DFT results

Calculations on BaSrPbF6 [Imm2] with GLLB-SC yield an electron effective mass of 1.08 mₑ.
With BEEF-vdW, we obtain for substitutional S on the Se site in Cu2PSe4 [I-42m] (site fraction 1/20) (remark: doubtful: it includes the strain energy of another functional's geometry) a ΔE_sub of -0.30 eV.
Calculations on the (10-10) surface of AuCu5 [P-62m] (15.6-Å-thick slab) with DFT-HSE06 yield a computed band gap of 0.00 eV.
Calculations on the (0 1 0) surface of ScBi2S4Cl [C2/m] (9.8-Å-thick slab) with vdW-DF-cx (remark: doubtful: it includes the strain energy of another functional's geometry) yield a surface energy γ of 0.87 J m-2.
With DFT-PBEsol, we obtain for the (110) surface of Sc5PtAu4 [P4/mmm] (9.4 Å film) a surface energy γ of 1.27 J m-2.
With PET-MAD-S 1.6 (machine-learned potential), we obtain for ordered Hf0.5Zr0.5Ta2MoC3 [Pm] an atomic volume of 12.4 Å³ per atom.
With DFT-r2SCAN, we obtain for ZnIn2Se4 [P-42m] an E_f of -0.76 eV/atom.
With DFT-r2SCAN, we obtain for Fe3Ga2SiGe3 [Cmcm] (remark: doubtful) an energy relative to the composition-weighted average of Fe3Ga2Si4 and Fe3Ga2Ge4 in their Cmcm forms of 33.51 meV atom⁻¹.
With r2SCAN+D3(BJ)-ATM+SOC, we obtain for LaPt4Ag [F-43m] a density of states N(E) averaged over approximately E_F ± 0.4 eV of 0.567 states/eV per atom.
Calculations on LuScMn2Ru2Si4 [C222] with DFT-r2SCAN yield an atomic volume of 15.6 Å³ per atom.
With DFT-PBEsol, we obtain for the (1 1 0) surface of Hf2MnIr [P4/mmm] (11.2-Å-thick slab) a net magnetic moment μ of 0.25 μB/atom.
Calculations on a neutral Pd-on-Sb antisite defect (5-fold site) in ordered LaPd2Sb1.5As0.5 [P-4m2] (30 atoms/cell) with r2SCAN+SOC yield a density of states N(E) averaged over approximately E_F ± 0.4 eV of 0.453 states/eV per atom.